DFT results

crystal & space group & theory & bulk modulus [GPa] \\
\hline
HfZrMo$_2$Si$_2$ & No. 107 & PET-MAD-S 1.6 (machine-learned potential) & 164 \\